Computed values

Al3AsP2O12 (No. 5) / PBEsol (remark: doubtful) / hole eff. mass (directional harmonic avg.): 4.636 m_0
HfGeSi2O8 (C222) / PBE (remark: doubtful) / hole eff. mass (directional harmonic avg.): 2.910 m_0